Calculated properties

- cerium magnesium silicide (Ce2MgSi2) (space group P4/mbm, #127): r2SCAN meta-GGA volume magnetization μ_0M 0.095 T, spin polarization of the density of states at the Fermi level 16 %
- YCd2 (space group P6/mmm): r2SCAN meta-GGA volume magnetization μ_0M 0.035 T, spin polarization of the density of states at the Fermi level 25 %
- Ti10GaSb5 (space group I422): r2SCAN meta-GGA volume magnetization μ_0M 0.031 T, spin polarization of the density of states at the Fermi level 7 %
- Nb6PtSn (space group Pm-3): r2SCAN meta-GGA volume magnetization μ_0M 0.10 T, spin polarization of the density of states at the Fermi level 3 %